DFT results

compound, space group, case, functional, remark, effective mass of electrons [m_e]
Cs3TeO4Cl, P-43m, -, r²SCAN, -, 0.69
Zr3GeO8, Pmmm, -, GGA-PBEsol, -, 0.36
Ti2Si3C5, Imm2, -, HSE06, -, 0.47
PbCdSSe, P3m1, -, GGA-PBEsol, doubtful, 0.20
Cs6B2S5O, Pm, -, GGA-PBEsol, -, 0.64
BaAu2SiO3Se, P1, -, GGA-PBEsol, -, 0.47
CsGaPH, P3m1, -, r²SCAN, -, 0.17
Ag5InF8, I-4, -, r²SCAN, -, 0.42
InAl3BN5, R3m, -, HSE06, -, 0.39
BeOsGe, I4mm, -, HSE06, -, 0.45
Ba2TiPbO6, Fm-3m, -, LDA, -, 0.38
Li2MgI4, Cmmm, -, r2SCAN+D3(BJ), -, 0.44
Sc2InAl3N6, P-3m1, -, WC, -, 0.46
PbGe3Sn2S2Se4, Amm2, -, rev-vdW-DF2, doubtful: the gap is so narrow that the bands may be inverted, 0.16
Ca2AlTaO6, Fm-3m, -, r2SCAN+D3(BJ), -, 0.78
SrZrO2Se, P4mm, -, r²SCAN, -, 0.49
ordered AlTe0.75S0.25, Cm, -, r2SCAN+D3(BJ), doubtful, 0.37
ordered CdS0.25Se0.5Te0.25, Pmm2, -, GGA-PBEsol, -, 0.05
Cd4MgS4Te, I-4m2, -, r²SCAN, -, 0.16
ZrSn3S6Se2, C2/m, -, GGA-PBEsol, doubtful: the gap is so narrow that the bands may be inverted, 0.41
ScAgO2, P63/mmc, +1% biaxial strain in the (0001) plane, vdW-DF-cx, -, 0.57
CaGeTe2, P4/mmm, -, MS-PBEl, -, 0.10
ordered Ba0.8Ca0.2S, I4/mmm, -, LMBJ, -, 0.56
ordered Mg0.4Cd0.2Zn0.4Te, R3m, -, GGA-PBEsol, -, 0.10